With r2SCAN, we obtain for a Ga atom (neighbours O at 1.82, 1.86 and 1.87 Å; nearest metal Zn at 2.97 Å; 1.9 Å from the defect) with the most spin in its sphere at an O vacancy holding one H (charge 0; as H on metal; the missing O was bonded to 1 In, 2 Ga and 1 Zn; nearest metals Ga at 1.9 Å, Zn at 2.1 Å, Ga at 2.5 Å, In at 2.7 Å and Ga at 3.3 Å) in In-Ga-Zn oxide (amorphous, 2:3:1 metal atomic ratio) (remark: not checked against measurements; a learned potential made the glass; it may ionize in a larger cell; this method's Ga and In couplings were 30 to 70% too small in two measured radicals; the isotropic part lacks core polarization; this form is never the stable one in HSE06) a ⁶⁹Ga isotropic hyperfine coupling constant of 1504 MHz, a gallium-69 principal hyperfine value of least magnitude of 1456 MHz, an intermediate-magnitude principal value of the ⁶⁹Ga hyperfine tensor of 1461 MHz and a principal value of A(⁶⁹Ga) with the largest magnitude of 1594 MHz.

With HSE06 on r2SCAN geometries, we obtain for a Ga atom (neighbours O at 1.88 and 1.90 Å; H at 1.62 Å; nearest metal Zn at 3.07 Å; 1.62 Å from the defect) with the most spin in its sphere at an O vacancy with one H 2.8 Å away (charge 0; as H on metal; the missing O was bonded to 2 In and 1 Ga; the metals nearest to the vacant site are Ga at 1.8 Å, Ga at 2.3 Å, In at 2.4 Å, Zn at 2.5 Å and In at 2.9 Å) in amorphous In-Ga-Zn oxide (In:Ga:Zn = 4:2:3) (remark: not checked against measurements; a learned potential made the glass; it may ionize in a larger cell; this method's Ga and In couplings were 30 to 70% too small in two measured radicals; the isotropic part lacks core polarization; this form is never the stable one in HSE06) a ⁶⁹Ga isotropic hyperfine coupling constant of 2502 MHz, a gallium-69 principal hyperfine value of least magnitude of 2418 MHz, an intermediate-magnitude principal value of the ⁶⁹Ga hyperfine tensor of 2425 MHz and a principal value of A(⁶⁹Ga) with the largest magnitude of 2662 MHz.

With LAK on r2SCAN geometries, we obtain for a Ga atom (neighbours O at 1.84, 1.89 and 1.89 Å; H at 1.60 Å; nearest metal Zn at 2.84 Å; 1.6 Å from the defect) at an O vacancy holding one H (charge 0; as H on metal; the missing O was bonded to 2 Ga and 2 Zn; nearest metals Ga at 1.7 Å, Ga at 1.9 Å, Zn at 2.2 Å, Zn at 2.4 Å and Zn at 3.5 Å) in a-GaZnO (Ga:Zn = 1:1) (remark: not checked against measurements; a learned potential made the glass; the isotropic part lacks core polarization; this form is never the stable one in HSE06) a ⁶⁹Ga isotropic hyperfine coupling constant of 280 MHz, a gallium-69 principal hyperfine value of least magnitude of 266 MHz, an intermediate-magnitude principal value of the ⁶⁹Ga hyperfine tensor of 267 MHz and a principal value of A(⁶⁹Ga) with the largest magnitude of 307 MHz.

With r2SCAN, we obtain for a Ga atom (neighbours O at 1.78, 1.79 and 1.94 Å; nearest metal Ga at 2.70 Å; 1.83 Å from the defect) with the most spin in its sphere at an O vacancy with one H 2.1 Å away (charge 0; as H on metal; the missing O was bonded to 3 Ga; the metals nearest to the vacant site are Ga at 1.1 Å, Ga at 1.8 Å, Ga at 3.0 Å, Ga at 3.5 Å and Ga at 3.7 Å) in Ga2O3 in the amorphous phase (remark: not checked against measurements; a learned potential made the glass; this method's Ga and In couplings were 30 to 70% too small in two measured radicals; the isotropic part lacks core polarization; this form is never the stable one in HSE06) a ⁶⁹Ga isotropic hyperfine coupling constant of 980 MHz, a gallium-69 principal hyperfine value of least magnitude of 917 MHz, an intermediate-magnitude principal value of the ⁶⁹Ga hyperfine tensor of 927 MHz and a principal value of A(⁶⁹Ga) with the largest magnitude of 1097 MHz.